Calculated properties

[r²SCAN+rVV10] monoclinic PdSe₄Sn (C2/m): centroid of the occupied Se 4p PDOS (E_VBM = 0) = -3.13 eV
[DFT-r2SCAN] orthorhombic Ga₄RhSc (Cmcm): unscreened intraband plasma energy = 4.66 eV, smallest eigenvalue of the unscreened plasma frequency tensor = 3.31 eV, lowest plasmon frequency = 14.69 eV, −ε1/ε2 at 633 nm = 0.08, solar absorptance of an opaque sample = 38 %, fraction of daylight transmitted by a 10-nm-thick film = 18 %
[DFT-r2SCAN] monoclinic CS₅Y₅ (C2/m): interband part of Im ε(ω) at a photon energy of 0.5 eV = 1.5, interband part of Im ε(ω) at a photon energy of 0.75 eV = 1.7, interband part of Im ε(ω) at a photon energy of 1 eV = 1.2, interband part of Im ε(ω) at a photon energy of 1.25 eV = 1.2, interband part of Im ε(ω) at a photon energy of 1.5 eV = 1.2, interband part of Im ε(ω) at a photon energy of 2 eV = 2.6
[DFT-HSE06] tetragonal Ir₉RhV₂ (P4/mmm): computed energy band gap = 0.00 eV
[r²SCAN shifted to the HSE06 gap] monoclinic Ca₃N₆NpY₂ (C2/m): n(0) = 2.55, high-frequency dielectric constant = 6.48, index of refraction n for 589 nm light = 2.73, long-wavelength birefringence = 0.113, optical birefringence at 589 nm = 0.143, constringence = 9.4
[DFT-r2SCAN] rhombohedral Al₉CaMg₂ (R-3m): unscreened intraband plasma energy = 6.20 eV, smallest eigenvalue of the unscreened plasma frequency tensor = 5.94 eV, lowest plasmon frequency = 14.03 eV, −ε1/ε2 at 633 nm = 0.95, solar absorptance of an opaque sample = 19 %, fraction of daylight transmitted by a 10-nm-thick film = 13 %
[DFT-r2SCAN] rhombohedral CaFNSr (R3m): K0 = 66 GPa
[DFT-r2SCAN] Li6AsS5At (P1): As-site Vzz = -0.52 ×10²¹ V/m², EFG asymmetry parameter η at the As site = 0.98, absolute value of the nuclear quadrupole coupling constant of arsenic = 3.89 MHz, highest nuclear quadrupole resonance frequency of arsenic = 2.24 MHz, At-site Vzz = 4.13 ×10²¹ V/m², EFG asymmetry parameter η at the At site = 0.69
[r²SCAN+U] orthorhombic CoO₄P (C222₁): Co-site Vzz = -18.3 ×10²¹ V/m², EFG asymmetry parameter η at the Co site = 0.34, absolute value of the nuclear quadrupole coupling constant of cobalt = 186 MHz, highest nuclear quadrupole resonance frequency of cobalt = 39.4 MHz, P-site Vzz = 0.52 ×10²¹ V/m², EFG asymmetry parameter η at the P site = 0.49
[DFT-r2SCAN] orthorhombic Mg₂O₈TeU (Cmmm): CBM effective mass = 25.00 m0
[DFT-r2SCAN] rhombohedral F₆PbTi (R-3m): nearest-neighbour Ti–F distance = 1.87 Å, nearest-neighbour Pb–F distance = 2.68 Å
[DFT-r2SCAN] orthorhombic Ba₃GePd₃ (Cmcm): interband part of Im ε(ω) at a photon energy of 0.5 eV = 74, interband part of Im ε(ω) at a photon energy of 0.75 eV = 41, interband part of Im ε(ω) at a photon energy of 1 eV = 26, interband part of Im ε(ω) at a photon energy of 1.25 eV = 19, interband part of Im ε(ω) at a photon energy of 1.5 eV = 16, interband part of Im ε(ω) at a photon energy of 2 eV = 11
[DFT-r2SCAN] monoclinic Co₂CuY₂ (C2/c): nearest-neighbour spacing d(Co–Co) = 2.41 Å, nearest-neighbour Co–Cu distance = 2.50 Å, nearest-neighbour Y–Co distance = 2.79 Å
[r²SCAN + spin-orbit coupling] orthorhombic CdSSe₄Zn₄ (Imm2): spin-orbit splitting energy Δ0 of the valence band = 0.31 eV, valence-band spin splitting Δv = 0.00 meV, VB spin-splitting coefficient α = 0.07 eV Å, CB spin splitting = 0.00 meV
[DFT-r2SCAN] cubic Cr₄CuMgSe₈ (F-43m): net magnetic moment μ = 0.80 Bohr magnetons per atom
[DFT-r2SCAN] hexagonal AlC₂Cr₄In (P-6m2): spectral reflectance R(λ) at 450 nm = 43 %, spectral reflectance R(λ) at 550 nm = 51 %, spectral reflectance R(λ) at 633 nm = 53 %, spectral reflectance R(λ) at 650 nm = 52 %
[r²SCAN+rVV10] monoclinic CuPaRbTe₄ (P2₁/m): mean net atomic charge of Rb from Bader analysis = 0.79 e, mean net atomic charge of Cu from Bader analysis = 0.13 e, mean net atomic charge of Pa from Bader analysis = 1.86 e, mean net atomic charge of Te from Bader analysis = -0.69 e
[DFT-r2SCAN] orthorhombic Ag₂Mg₃Sc (Pmc2₁): real part of the relative permittivity at 633 nm = -13, imaginary part of the relative permittivity at 633 nm = 17
[r²SCAN+rVV10 shifted to the HSE06 gap] monoclinic LaPSe₄ (P2₁/m): refractive index at 16° from [001] at a wavelength of 589 nm = 2.58, b-axis refractive index at 589 nm = 2.78, refractive index at 589 nm for light polarized at 20° to a = 2.81
[DFT-r2SCAN] orthorhombic CoCuZr₂ (Amm2): density of electronic states at εF = 0.59 per eV per atom
[DFT-r2SCAN] Pd2Pt8Sb (C2/m): ωp = 3.25 eV, root-mean-square Fermi velocity = 2.25 ×10⁵ m/s, interconnect figure of merit ρλ = 12.3 ×10⁻¹⁶ Ω m², min. plasma freq. = 3.13 eV, plasma frequency along the direction where it is highest = 3.31 eV, ρ × λ (best axis) = 11.6 ×10⁻¹⁶ Ω m²
[r²SCAN+rVV10] cubic Cu₃NaTe₄Zr (P-43m): electron density-of-states effective mass = 3.8 m0, conduction band effective density of states Nc at 300 K = 1.8e+20 cm⁻³, ΔE to next CB = 0.20 eV, hole effective mass = 0.72 m0, DOS effective mass m*_DOS (holes) = 1.6 m0, valence-band effective DOS at 300 K = 5.2e+19 cm⁻³
[DFT-r2SCAN] orthorhombic AgPtS₃Sb (P2₁2₁2₁): r²SCAN bandgap excluding SOC = 1.02 eV
[DFT-r2SCAN] monoclinic S₂TeZn₃ (Cc): 3d-projected electron count per Zn site in the occupied bands = 10, centroid of the occupied Zn 3d PDOS (E_VBM = 0) = -6.62 eV, 5s-projected electron count per Te site in the occupied bands = 1.9, centroid of the occupied Te 5s PDOS (E_VBM = 0) = -10.84 eV, 5p-projected electron count per Te site in the occupied bands = 5.1, centroid of the occupied Te 5p PDOS (E_VBM = 0) = -2.01 eV